Calculated properties

| Compound | Case | Functional | Remark | Zero-point correction to the adsorption energy before reaction [eV] |
|---|---|---|---|---|
| SiO2(101) (α-cristobalite, 4.9 single silanols/nm²) | reaction O-SiHCl2* + H → O-SiHCl* + HCl (ligand's removal by a hydrogen atom; following O-H* + SiHCl3 → O-SiHCl2* + HCl; the grafted Si is bonded to one O of the surface), computational cell spanning 1.63 nm^2 | r2SCAN+rVV10 | no other adsorption site was searched | 0.03 |
| clean Si(001)-(2×1) | reaction BCl3(g) → BCl2* + Cl* (dissociative adsorption; the two halves go to neighbouring atoms of two dimers in one row) at whichever two nearby dimer atoms give the lowest path (bare Si and bare Si), 2.36 nm² simulation cell | r2SCAN+rVV10 | - | 0.00 |